## BaAg2Si2 [P4/nmm]
DFT (r2SCAN) results
volume-normalised absorption cross-section of a small spherical particle in water over 400–700 nm: 27 μm²/μm³
volume-normalised absorption cross-section of a small spherical particle in water over 700–1350 nm: 6.7 μm²/μm³

## Y2IrGeSi [C2/m]
DFT (r2SCAN) results
calculated band-gap energy: 0.00 eV

## Rb2Te5 [C2/m]
r2SCAN+rVV10 results
Pugh's ratio B/G: 1.97
longitudinal acoustic velocity: 2.48 km s⁻¹
vt: 1.37 km s⁻¹
average sound speed v_avg: 1.52 km s⁻¹
θ_Debye: 134 K
minimum phonon thermal conductivity: 0.25 W/m-K

## Lu2Cu2O2SeS [P4mm]
DFT (r2SCAN) results
in-plane electron effective mass m*ab: 0.26 m0
c-axis electron effective mass: 0.45 m0

## RhPt [P4/mmm]
DFT (r2SCAN) results
total DOS at the Fermi energy calculated with SOC: 1.54 per eV per atom
cohesive energy per atom with spin-orbit coupling (SOC): 5.23 eV/atom

## Tl4Sn5Sb8Se24 [C2/m]
r2SCAN+rVV10 results
selenium 4p density of states at the Fermi energy per eV per selenium atom: 0.10

## MnRhGe [P63/mmc]
DFT (r2SCAN) results
real part of the dielectric function at 633 nm: -0.59
ε2 at 633 nm: 15

## La7Ni2S2 [Imm2]
DFT (r2SCAN) results
first-neighbor distance r(La–Ni): 2.82 angstrom
first-neighbor distance r(La–S): 2.99 angstrom